Formula & Method & Remark & Result \\
\hline
Al$_{0.1875}$Ga$_{0.8125}$As$_{0.875}$P$_{0.125}$/Ge (substrate: GaAs(110)) & HSE06+SOC & this method failed a lab check: barrier for electrons & E$_c$(second layer) - E$_c$(first layer) -0.162 eV \\
P63/mmc Ru(10-10) on R-3m CuFeO2(11-20) & r²SCAN+rVV10 & this method failed a lab check: work of separation & work of separation 2.52 J m⁻² \\
orthorhombic ZrPtGe(100) on tetragonal Sr$_3$Ti$_2$O$_7$(001) & r²SCAN+rVV10 with HSE06 band edges & this method failed a lab check: a barrier's change between two metals on one substrate & Schottky barrier height for electrons 0.00 eV; Schottky barrier height for holes 3.45 eV \\
P63/mmc Pt2B(0001) on P63/mmc CuAlO2(11-20) & r²SCAN+rVV10 & - & shortest film–substrate distance 2.52 Å; interfacial dipole energy 0.95 eV \\
cubic NiMnSb(111) on a cubic BaF$_2$(111) substrate & r²SCAN+rVV10 & - & shortest film–substrate distance 2.11 Å; interfacial dipole energy 1.37 eV \\
rutile RuO$_2$(110) on a tetragonal Ba$_2$OTe(001) substrate & r²SCAN+rVV10 & this method failed a lab check: work of separation & work of separation 0.80 J m⁻² \\
WSi$_2$/Si(111) Schottky junction, with Ge segregation & r²SCAN with HSE06 band edges & this method failed its lab check & Schottky barrier height for electrons 0.56 eV; Schottky barrier height for holes 0.56 eV \\
Fd-3m La2Zr2O7(110) on Pna21 CdP2(100) & r²SCAN+rVV10 & - & work of separation 0.57 J m⁻²; shortest film–substrate distance 2.21 Å; interfacial dipole energy -0.89 eV \\
Pm-3m LaMg(100) on I41/amd TiO2(112) & r²SCAN+rVV10 with HSE06 band edges & this method failed a lab check: a barrier's change between two metals on one substrate & Schottky barrier height for electrons 0.08 eV; Schottky barrier height for holes 3.51 eV \\
fcc Pd(111) on a rhombohedral FeBO$_3$(0001) substrate & r²SCAN+rVV10 & this method failed a lab check: work of separation & work of separation 1.03 J m⁻² \\
ScRh$_3$/InGaAs$_2$(001) Schottky junction & r2SCAN meta-GGA & - & interfacial energy γ -0.28 J m⁻² \\
Ag(111) on a Ca-terminated CaSnO$_3$(010) (orthorhombic perovskite structure) substrate & r²SCAN+rVV10 & this method failed a lab check: a work of adhesion's change between two substrates & work of separation 0.75 J m⁻²; work of adhesion (limited to the metal's work of cohesion) 0.75 J m⁻²; contact angle (CA) 113 deg \\
B2 TiRe(111) on tetragonal WO$_3$(001) & r²SCAN+rVV10 with HSE06 band edges & this method failed a lab check: a barrier's change between two metals on one substrate & Schottky barrier height for electrons -0.76 eV; Schottky barrier height for holes 2.43 eV \\
tetragonal AlInP$_2$(112) [zincblende (110)] on a tetragonal ZnSnAs$_2$(110) substrate, coincidence cell 3 & r²SCAN+rVV10 & - & work of separation 1.71 J m⁻²; shortest cross-interface distance d$_{min}$ 2.35 Å; dipole at the interface 0.00 eV \\
Pbcn V2C(010) on P63mc ZnO(10-10) & r²SCAN+rVV10 & - & shortest film–substrate distance 1.88 Å; interfacial dipole energy -0.77 eV \\
Ir(111) on an Y$_2$Si$_2$O$_7$(110) (thortveitite structure) substrate & r²SCAN+rVV10 with HSE06 band edges & - & Schottky barrier height for electrons 3.03 eV \\